{"formula": "WSiC2", "sg": "P3m1", "case": "P3m1 order with 25% unlike pairs", "xc": "r2SCAN", "cell volume per atom [Å³ per atom]": 11.6}
{"formula": "ordered Ge0.2Si0.8", "sg": "C2/m", "case": "+2% uniaxial strain along [010]", "xc": "Tersoff (force field)", "cell volume per atom [Å³ per atom]": 20.7}